DFT results

We ran r2SCAN meta-GGA on SnPd₂La (R3̄m) and found that its E_f is -0.86 eV atom⁻¹.
We ran rSCAN on Ga₂ZnCaSi (Imm2) (remark: doubtful: it includes the strain energy of another functional's geometry) and found that its E_f is -0.34 eV atom⁻¹.